orthorhombic SnIn2Au4Sb (Fmmm) by r2SCAN → nearest neighbours (Au–Sn) 2.82 Å, nearest neighbours (Au–In) 2.84 Å, nearest neighbours (Au–Sb) 2.84 Å
trigonal IrZnF6 (P-31c) by r2SCAN → nearest neighbours (Ir–F) 1.95 Å, nearest neighbours (Zn–F) 2.02 Å
trigonal TlCsSeO3 (P-3m1) by r2SCAN → nearest neighbours (Se–O) 1.70 Å, nearest neighbours (Tl–O) 2.79 Å, nearest neighbours (Cs–O) 3.27 Å
rhombohedral Pa3CeK3Se8 (R-3m) by r2SCAN+rVV10 → nearest neighbours (Pa–Se) 2.90 Å, nearest neighbours (Ce–Se) 2.97 Å, nearest neighbours (K–Se) 3.27 Å
Pd2AuGa (Fmmm) by r2SCAN → nearest neighbours (Pd–Ga) 2.56 Å, nearest neighbours (Au–Ga) 2.66 Å
monoclinic RuCuRbCl6 (C2) by r2SCAN+rVV10 → nearest neighbours (Ru–Cl) 2.31 Å, nearest neighbours (Cu–Cl) 2.32 Å, nearest neighbours (Rb–Cl) 3.21 Å
rhombohedral dihafnium nitride (Hf2N) (R-3m) by r2SCAN → nearest neighbours (Hf–N) 2.24 Å
rhombohedral Co6Nb3Ta4 (R-3m) by r2SCAN → nearest neighbours (Co–Co) 2.41 Å, nearest neighbours (Nb–Co) 2.52 Å, nearest neighbours (Ta–Ta) 2.63 Å